Simulation summary

With ωB97M-V//r2SCAN+rVV10, we obtain for the reaction O-[C3H9Si]* + Zr(NMe2)4 → O-Zr(NMe2)3* + [C3H9Si]NMe2 (Zr(NMe2)4 = tetrakis(dimethylamido)zirconium) at a full inhibitor layer of (dimethylamino)trimethylsilane (bound by SiMe3(NMe2) + H* → SiC3H9* + C2H7N; 2.8 per nm²), less one molecule per cell, on OH-terminated amorphous SiO2 (4.1 OH nm⁻²) (A = 1.45 nm² per cell) (remark: not checked against measurements; one patch of a glass that a learned potential made; the slab has a lower form) a transition-state energy (relative to the separated reactants) of 1.24 eV, an activation barrier (from the adsorbed state) of 2.09 eV, a reaction energy (from the separated reactants to the adsorbed products) of -0.24 eV and a reaction energy (from the separated reactants to the separated products) of -0.64 eV. Calculations on the reaction [C5H13O2Si]* + Mo(CO)6 → [C5H13O2Si]Mo(CO)5* + CO at a full inhibitor layer of trimethoxy(propyl)silane (bound by Si(nPr)(OMe)3 → SiC5H13O2* + CH2O* + ½ H2; 2.0 per nm²) on pristine W(110) (A = 1.48 nm² per cell) with optB88-vdW//r2SCAN+rVV10 (remark: not checked against measurements; an unconfirmed saddle) yield a transition-state energy (relative to the separated reactants) of 0.87 eV and an activation barrier (from the adsorbed state) of 1.68 eV. With r2SCAN+rVV10, we obtain for the reaction [C4H11O3P]* + Ru(chd)(CO)3 → [C4H11O3P]Ru(chd)(CO)2* + CO (Ru(chd)(CO)3 = tricarbonyl(1,3-cyclohexadiene)ruthenium) at a full inhibitor layer of butylphosphonic acid (bound by BuPO3H2 → PC4H10O3* + ½ H2; 5.7 per nm²) on pristine Ru(0001) (A = 1.57 nm² per cell) (remark: not checked against measurements; from a constrained structure, not a true saddle; the reference layer relaxed to a lower form) a transition-state energy (relative to the separated reactants) of 7.44 eV and an activation barrier (from the adsorbed state) of 7.93 eV. With rev-vdW-DF2//r2SCAN+rVV10, we obtain for the reaction [CH3O3S]* + Mo(CO)6 → [CH3O3S]Mo(CO)5* + CO at a full inhibitor layer of methanesulfonic acid (bound by MeSO3H + OH* → CH3SO3* + H2O; 3.6 per nm²), less one molecule per cell, on OH-terminated amorphous Al2O3 (7.2 OH nm⁻²) (A = 1.11 nm² per cell) (remark: not checked against measurements; one patch of a glass that a learned potential made; the slab has a lower form) a transition-state energy (relative to the separated reactants) of 0.90 eV, an activation barrier (from the adsorbed state) of 1.41 eV, a reaction energy (from the separated reactants to the adsorbed products) of 0.44 eV and a reaction energy (from the separated reactants to the separated products) of 0.44 eV. With r2SCAN+rVV10, we obtain for the reaction [C5H9O2]* + Hf(NMe2)4 → NMe2* + [C5H9O2]Hf(NMe2)3* (Hf(NMe2)4 = tetrakis(dimethylamido)hafnium) at a full inhibitor layer of pivalic acid (bound by tBuCOOH + OH* → C5H9O2* + H2O; 3.3 per nm²), less one molecule per cell, on OH-terminated amorphous HfO2 (6.7 OH nm⁻²) (A = 1.19 nm² per cell) (remark: not checked against measurements; from a constrained structure, not a true saddle; one patch of a glass that a learned potential made) a transition-state energy (relative to the separated reactants) of -0.30 eV and an activation barrier (from the adsorbed state) of 0.75 eV. Calculations on the reaction AlEt3 → AlEt2* + Et* (AlEt3 = triethylaluminium) at a full inhibitor layer of (dimethylamino)trimethylsilane (bound by SiMe3(NMe2) → SiC5H14N* + ½ H2; 2.0 per nm²) on pristine Mo(110) (A = 1.54 nm² per cell) with optB88-vdW//r2SCAN+rVV10 (remark: not checked against measurements; the inhibitors move aside, over an unknown barrier) yield a transition-state energy (relative to the separated reactants) of -0.86 eV, an activation barrier (from the adsorbed state) of 0.19 eV, a shift of the transition-state energy by the inhibitor (inhibited less uninhibited surface, each at its best site) of 1.20 eV and a reaction energy (from the separated reactants to the adsorbed products) of -1.69 eV. With optB88-vdW//r2SCAN+rVV10, we obtain for the reaction N-H* + RuO4 → N-RuO3(OH)* on amorphous Si3N4 with 4.3 NH2 and 4.3 NH per nm² (1.16 nm² cell) (remark: r2SCAN+rVV10 missed its lab check on barriers; a lower path may exist; a spin crossing wasn't calculated; its edge-sharing tetrahedra may be unusually reactive; one patch of a glass that a learned potential made; the slab has a lower form) a transition-state energy (relative to the separated reactants) of 0.33 eV. With RPBE//r2SCAN+rVV10, we obtain for the reaction Ru(EtCp)2 → C14H17Ru* + H* (by C-H scission, on the surface's metal atoms; Ru(EtCp)2 = bis(ethylcyclopentadienyl)ruthenium) on bare TiN(100) (1.16 nm² cell) (remark: r2SCAN+rVV10 missed its lab check on barriers; crowded by its periodic images) a transition-state energy (relative to the separated reactants) of 2.41 eV. With optB88-vdW//r2SCAN+rVV10, we obtain for the reaction HfCp(NMe2)3 → C11H22HfN3* + H* (by C-H scission; HfCp(NMe2)3 = (cyclopentadienyl)tris(dimethylamido)hafnium) at a full inhibitor layer of acetic acid (bound by AcOH → C2H3O2* + ½ H2; 6.7 per nm²) on bare Cu(111) (1.48 nm² cell) (remark: not checked against measurements; the inhibitors move aside, over an unknown barrier) a transition-state energy (relative to the separated reactants) of 1.62 eV, an activation barrier (from the adsorbed state) of 2.39 eV and a shift of the transition-state energy by the inhibitor (inhibited less uninhibited surface, each at its best site) of 2.16 eV. With PBE0-D3(BJ) on r2SCAN+rVV10 geometries, we obtain for the reaction Si-O + HF → Si-F + H-O of one molecule with one Si-O bond in amorphous SiOCN containing 11 atomic percent hydrogen (modeled as Si40O40N18C10H14) (attack on one representative Si center with 2 O, 1 N and 1 C neighbors, breaking its 1.66 Å bond to the O that bridges 2 Si at 120°) (remark: barely checked against measurements; the glass is a bond-switching model; probably about 0.2 eV too low, to judge by coupled cluster on molecules; the attacked bond doesn't fully break) a transition-state energy (relative to the free gas and the empty glass) of 1.38 eV and an activation barrier (from the molecule's lowest state beside the bond) of 1.80 eV. With r2SCAN on r2SCAN+rVV10 geometries, we obtain for the reaction Si-H + HF → Si-F + H2 of one molecule with one Si-H bond in hydrogenated amorphous silicon, with 10% H (modelled as H12Si108) (mean over 3 typical bonds) (remark: barely checked against measurements; a learned potential made the glass; some cells of the glass have a lower form; probably about 0.2 eV too low, to judge by coupled cluster on molecules) a transition-state energy (relative to the free gas and the empty glass) of 1.41 eV. Calculations on the reaction O-H* + MoCl5 → O-MoCl4* + HCl at a full inhibitor layer of bis(dimethylamino)dimethylsilane (bound by SiMe2(NMe2)2 + H* → SiC4H12N* + C2H7N; 3.1 per nm²), less one molecule per cell, on OH-terminated amorphous Ta2O5 (4.7 OH nm⁻²) (A = 1.27 nm² per cell) with HSE06-D3(BJ)//r2SCAN+rVV10 (remark: not checked against measurements; an unconfirmed saddle; one patch of a glass that a learned potential made; other bonds change too; the slab has a lower form) yield a transition-state energy (relative to the separated reactants) of -0.69 eV and a shift of the transition-state energy by the inhibitor (inhibited less uninhibited surface, each at its best site) of 1.76 eV.